First-principles data

compound & system & theory & remark & quadrupole coupling C_Q of ⁷¹Ga [MHz] \\
\hline
a-InGaZnO₄ (low density, 5.24 g/cc) & Ga atom (bonded to 4 O at 1.82 to 1.88 Å), quenched sample no. 6, free of defects & HSE06 on r2SCAN geometries & such values missed their lab check; a learned potential made the glass & 12.0 \\